Relaxed structures from a DFT study of the etch step (*N)2(*NH)SiH + HCl(g) → (*N)2(*NH)SiCl + H2(g) (HCl replacing H) on β-Si3N4(0001) with 6.0 NH2 and 6.0 NH per nm²

They can include metastable forms, forms that only their symmetry keeps from distorting, and reference structures, such as a clean host or a free molecule. Many lattices were held, and may come from another functional. Learned potentials proposed many of the starting structures, and made any amorphous part.

A slab (1 Cl, 45 H, 68 N and 45 Si atoms), relaxed in r2SCAN+rVV10 with the first 60 atoms held:
159
Lattice="13.1581 0 0 -6.5791 11.3953 0 0 0 25" pbc="T T F"
H 10.907 0.976 6
H 6.859 1.361 6
H 1.971 1.461 6
H 4.328 4.775 6
H 0.28 5.159 6
H 8.55 5.26 6
H -2.251 8.573 6
H 6.859 8.958 6
H 1.971 9.058 6
H 4.546 1.866 6.36
H -0.657 2.727 6.36
H 9.269 3.005 6.359
H -2.033 5.664 6.36
H 5.922 6.525 6.36
H 2.689 6.803 6.359
H 4.546 9.463 6.36
H -0.657 10.323 6.36
H -3.89 10.602 6.359
N 8.772 0 7.197
Si 10.487 0.212 7.197
Si 7.731 1.379 7.197
Si 1.52 2.207 7.197
N -0.203 2.392 7.197
N 4.609 2.426 7.197
N 8.752 2.779 7.197
N 2.193 3.798 7.197
Si 3.908 4.011 7.197
Si 1.152 5.177 7.197
Si 8.099 6.006 7.197
N -1.97 6.225 7.197
N 6.376 6.191 7.197
N 2.173 6.577 7.197
N -4.386 7.597 7.197
Si -2.672 7.809 7.197
Si 7.731 8.975 7.197
Si 1.52 9.804 7.197
N -0.203 9.989 7.197
N 4.609 10.023 7.197
N -4.406 10.375 7.197
N 4.386 0 8.649
N 10.985 1.02 8.649
N 1.97 1.372 8.649
N 6.783 1.406 8.649
Si 5.059 1.591 8.649
Si -1.152 2.42 8.649
Si 9.251 3.586 8.649
N -2.193 3.799 8.649
N 4.406 4.818 8.649
N 0.203 5.205 8.649
N 8.549 5.171 8.649
Si -1.52 5.389 8.649
Si 5.427 6.218 8.649
Si 2.672 7.384 8.649
N 4.386 7.597 8.649
N -2.173 8.617 8.649
N 1.97 8.969 8.649
N 6.782 9.003 8.649
Si 5.059 9.188 8.649
Si -1.152 10.017 8.649
Si -3.908 11.183 8.649
N 8.775 -0.001 10.134
Si 10.493 0.198 10.09
Si 7.737 1.391 10.105
Si 1.508 2.214 10.089
N -0.219 2.395 10.096
N 4.615 2.413 10.094
N 8.767 2.789 10.102
N 2.191 3.802 10.122
Si 3.912 3.999 10.101
Si 1.159 5.192 10.1
Si 8.086 6.004 10.107
N -1.96 6.215 10.091
N 6.359 6.183 10.096
N 2.179 6.593 10.095
N 8.771 7.595 10.123
Si -2.668 7.799 10.102
Si 7.739 8.984 10.101
Si 1.503 9.803 10.104
N -0.22 9.991 10.096
N 4.617 10.009 10.096
N -4.401 10.387 10.094
N 1.948 1.378 11.53
Si 5.08 9.168 11.549
N 11.002 1.003 11.553
N 6.79 1.405 11.554
Si 5.071 1.579 11.551
Si -1.158 2.423 11.554
Si 9.25 3.608 11.566
N -2.185 3.806 11.648
N 4.401 4.794 11.559
N 0.217 5.217 11.554
N 8.54 5.18 11.562
Si -1.503 5.399 11.556
Si 5.417 6.193 11.56
Si 2.665 7.398 11.559
N 4.385 7.588 11.646
N -2.171 8.604 11.551
N 1.948 8.972 11.561
N 6.793 9.015 11.553
Si -1.17 10.007 11.557
Si -3.924 11.196 11.557
N -2.203 11.393 11.646
Si 10.428 0.181 12.945
N 4.537 2.445 12.926
N 8.764 2.708 12.926
N 6.421 6.193 12.938
N -2.01 6.266 12.935
N 2.171 6.528 12.945
N -0.169 10.016 12.943
N 4.548 10.03 12.936
N -4.449 10.356 12.946
Si 7.705 1.374 13.032
Si 1.549 2.199 12.996
N -0.171 2.419 12.976
Si 3.887 4.023 13.026
Si 1.142 5.169 13.021
Si 8.118 6.008 13.036
Si -2.686 7.837 13.02
Si 7.719 8.964 13.023
Si 1.517 9.795 13.027
N 2.181 3.796 13.167
N -4.388 7.608 13.155
N 2.177 11.393 13.172
H -0.419 3.228 13.564
H -2.44 5.631 13.612
H 2.926 6.482 13.63
H 6.075 6.854 13.636
H 4.091 9.392 13.593
H -0.509 10.681 13.641
H 4.325 1.82 13.696
H -3.751 10.382 13.688
H 9.219 2.947 13.807
H 11.99 1.462 14.137
H 1.977 1.385 14.154
N 11.126 0.955 14.437
N 6.719 1.317 14.442
N 4.325 4.906 14.436
N 0.127 5.056 14.406
N -2.259 8.733 14.429
N 6.712 8.842 14.418
N 2.103 8.991 14.436
N 8.698 5.255 14.456
H 6.129 2.133 14.554
H 5.306 5.098 14.593
H -0.566 5.772 14.571
H 1.8 8.039 14.592
H -1.283 8.925 14.602
H 6.028 9.563 14.579
H 8.472 4.34 14.829
H 10.481 1.607 15.011
H 11.398 0.225 15.093
H 8.924 5.875 15.221
H 7.328 1.279 15.262
H 3.868 4.605 15.287
H 0.566 4.747 15.263
H -2.734 8.451 15.276
H 7.189 8.584 15.272
H 2.029 9.542 15.283
Cl 9.326 2.516 16.204

A slab (44 H, 68 N and 45 Si atoms), relaxed in r2SCAN+rVV10 with the first 60 atoms held:
157
Lattice="13.1581 0 0 -6.5791 11.3953 0 0 0 25" pbc="T T F"
H 10.907 0.976 6
H 6.859 1.361 6
H 1.971 1.461 6
H 4.328 4.775 6
H 0.28 5.159 6
H 8.55 5.26 6
H -2.251 8.573 6
H 6.859 8.958 6
H 1.971 9.058 6
H 4.546 1.866 6.36
H -0.657 2.727 6.36
H 9.269 3.005 6.359
H -2.033 5.664 6.36
H 5.922 6.525 6.36
H 2.689 6.803 6.359
H 4.546 9.463 6.36
H -0.657 10.323 6.36
H -3.89 10.602 6.359
N 8.772 0 7.197
Si 10.487 0.212 7.197
Si 7.731 1.379 7.197
Si 1.52 2.207 7.197
N -0.203 2.392 7.197
N 4.609 2.426 7.197
N 8.752 2.779 7.197
N 2.193 3.798 7.197
Si 3.908 4.011 7.197
Si 1.152 5.177 7.197
Si 8.099 6.006 7.197
N -1.97 6.225 7.197
N 6.376 6.191 7.197
N 2.173 6.577 7.197
N -4.386 7.597 7.197
Si -2.672 7.809 7.197
Si 7.731 8.975 7.197
Si 1.52 9.804 7.197
N -0.203 9.989 7.197
N 4.609 10.023 7.197
N -4.406 10.375 7.197
N 4.386 0 8.649
N 10.985 1.02 8.649
N 1.97 1.372 8.649
N 6.783 1.406 8.649
Si 5.059 1.591 8.649
Si -1.152 2.42 8.649
Si 9.251 3.586 8.649
N -2.193 3.799 8.649
N 4.406 4.818 8.649
N 0.203 5.205 8.649
N 8.549 5.171 8.649
Si -1.52 5.389 8.649
Si 5.427 6.218 8.649
Si 2.672 7.384 8.649
N 4.386 7.597 8.649
N -2.173 8.617 8.649
N 1.97 8.969 8.649
N 6.782 9.003 8.649
Si 5.059 9.188 8.649
Si -1.152 10.017 8.649
Si -3.908 11.183 8.649
N 8.773 0 10.133
Si 10.495 0.2 10.103
Si 7.74 1.39 10.101
Si 1.506 2.214 10.09
N -0.219 2.392 10.096
N 4.618 2.414 10.095
N 8.761 2.793 10.096
N 2.193 3.803 10.126
Si 3.913 4 10.102
Si 1.158 5.192 10.101
Si 8.085 6.005 10.102
N -1.962 6.211 10.095
N 6.36 6.186 10.095
N 2.181 6.592 10.094
N 8.772 7.595 10.13
Si -2.666 7.796 10.102
Si 7.738 8.985 10.102
Si 1.506 9.804 10.102
N -0.219 9.99 10.095
N 4.618 10.009 10.095
N -4.397 10.385 10.094
N 1.966 1.382 11.526
N 10.993 1.001 11.558
N 6.794 1.418 11.555
Si 5.074 1.582 11.551
Si -1.157 2.405 11.563
Si 9.25 3.603 11.557
N 4.411 4.796 11.56
N 0.216 5.218 11.555
N 8.535 5.176 11.557
Si -1.504 5.387 11.558
Si 5.417 6.204 11.558
Si 2.668 7.399 11.556
N 4.387 7.594 11.647
N -2.171 8.602 11.554
N 1.951 8.972 11.556
N 6.796 9.015 11.555
Si 5.077 9.182 11.556
Si -1.165 10.004 11.555
Si -3.916 11.198 11.553
N -2.194 11.394 11.649
N -2.187 3.797 11.655
N 4.557 2.45 12.934
N 8.756 2.724 12.938
N 6.422 6.217 12.94
N -2.018 6.258 12.936
N 2.174 6.521 12.937
N -0.158 10.015 12.936
N 4.556 10.045 12.935
N -4.428 10.349 12.941
Si 10.475 0.223 13.019
Si 7.726 1.363 13.015
Si 1.552 2.197 12.993
N -0.147 2.406 12.95
Si 3.893 4.026 13.024
Si 1.144 5.159 13.018
Si 8.119 6.015 13.018
Si -2.684 7.832 13.021
Si 7.721 8.974 13.024
Si 1.535 9.804 13.018
N 2.192 3.795 13.177
N -4.389 7.608 13.18
N 2.19 11.393 13.183
H 9.517 2.669 13.617
H -0.469 3.109 13.619
H -2.437 5.626 13.621
H 2.93 6.478 13.622
H 6.088 6.907 13.615
H 4.146 9.41 13.621
H -0.51 10.676 13.628
H 4.298 1.817 13.683
H -3.73 10.377 13.681
H 2.005 1.389 14.15
N 10.915 1.128 14.423
N 6.729 1.314 14.432
N 4.339 4.914 14.432
N 0.141 5.08 14.42
N 8.684 5.183 14.423
N -2.238 8.726 14.43
N 6.712 8.885 14.425
N 2.092 8.971 14.426
H 11.898 1.34 14.537
H 8.388 4.224 14.547
H 6.15 2.127 14.601
H 5.314 5.145 14.564
H -0.531 5.82 14.567
H 1.778 8.019 14.558
H -1.254 8.904 14.577
H 6.062 9.649 14.558
H 10.512 0.781 15.284
H 7.244 1.068 15.268
H 3.896 4.617 15.291
H 0.62 4.828 15.274
H 8.616 5.709 15.283
H -2.688 8.412 15.281
H 7.217 8.689 15.28
H 2.026 9.506 15.283
